DFT results

Sr3LuScO6 (Cmcm), (511) surface; DFT-r2SCAN; surface energy σ 1.0 J m⁻²